the reaction CH3CH2I* → CH3CHI* + H* on Ru(0001) precovered with 9.8 CO per nm², 1.02 nm² cell
functional: optB88-vdW//rev-vdW-DF2
remark: the same calculation in rev-vdW-DF2 missed its lab check on clean surfaces' barriers; the clean surface's value is doubtful; further bonds break past the saddle
energy of the transition state less that on the clean surface, both relative to the gas: 1.11 eV